First-principles data

ZrSiGe2 in P-4m2 by SevenNet-l3i5 (machine-learned potential) (remark: doubtful: it relaxed to a cell whose proportions differ from the given one's by over 8%) -> formation energy per atom 0.22 eV/atom
ordered AlP0.125As0.75Sb0.125 in Pmm2 by GGA-PBEsol -> formation energy per atom -0.39 eV/atom
HfMoSi in Pnma by AM05 -> formation energy per atom -0.77 eV/atom
ordered Ga0.5Al0.5BN2 in P3m1 by DFT-LDA (remark: doubtful: it includes the strain energy of another functional's geometry) -> formation energy per atom -0.51 eV/atom
GaGeSbTe4 in I-4m2 by PET-OMat-S (machine-learned potential) -> formation energy per atom -0.02 eV/atom
NbMoRu6 in P-6m2 by MACE-MPA-0 (machine-learned potential) -> formation energy per atom -0.10 eV/atom
ordered In0.25Ga0.25Al0.5N in P-42m by SevenNet-l3i5+D3(BJ) (machine-learned potential) -> formation energy per atom -0.87 eV/atom
LuY2N3 in Immm by MACE-MPA-0 (machine-learned potential) -> formation energy per atom -1.79 eV/atom